Simulation summary

Calculations on monoclinic Li4PtGaO6 [C2] with DFT (r2SCAN) yield a d ln μ/d ln V of the magnetic moment μ of 0.02 and a B of 112 GPa.

With r2SCAN+rVV10, we obtain for orthorhombic RaMnS2 [Cmcm] an E_form of -1.76 eV per atom.